1. a-SiO2 with a surface fluorine concentration of 4.1 at./nm², etch step (*O)SiF3 + H2O(g) → *OH + SiF3(OH)(g) (H2O breaking the last Si-O back bond; once the site has reacted with 1 HF), Si site, reactant r(Si-F) = 1.56, 1.57, 1.57 Å and r(Si-O) = 1.61 Å, rupture of the 1.61 Å bond, A_cell = 1.45 nm²: HSE06-D3(BJ)//r2SCAN+rVV10 (remark: one edge is a state of the slab's back; one patch of a glass that a learned potential made; one site of one small amorphous model; the surface is metastable, as it has a lower form) bottom of the slab's unoccupied states relative to vacuum at the end of the step, with any evolved gas removed -1.80 eV
2. 4H-SiC(000-1) (rest of the surface covered with H), reaction SiH3* + H* → SiH2* + H2(g) (elimination from an adsorbed fragment; the group's H leaves with the other site's H) at two neighbouring top atoms (C-SiH3 and C-H), 0.98 nm² surface cell: r2SCAN+rVV10 (remark: its k-points omit Γ, so the gap may be too wide) position of the reacted slab's lowest empty electronic state relative to E_vac after release of any product gas -1.33 eV
3. H-saturated Si(100)-2×1 (two H per dimer, one on each Si), reaction Si-H* + ZrCl4 → Si-Cl* + ZrHCl3 (ligand's swap with surface hydrogen), 1.18 nm² surface cell: r2SCAN+rVV10 (remark: its k-points omit Γ, so the gap may be too wide) position of the reacted slab's lowest empty electronic state relative to E_vac after release of any product gas -3.78 eV
4. (0001) face of beta-Si3N4 carrying 6.0 NH2 and 6.0 NH groups per square nanometer, etch step (*N)2(*NH)GeF + HF(g) + H2O(g) → (*N)2GeF2···*NH2 + H2O(g) (HF adding across the Ge-N back bond (to *NH), with H2O as the proton's relay; Ge in place of the reacting Si atom), 1.50 nm² supercell: HSE06-D3(BJ)//r2SCAN+rVV10 bottom of the slab's unoccupied states relative to vacuum at the end of the step, with any evolved gas removed -0.82 eV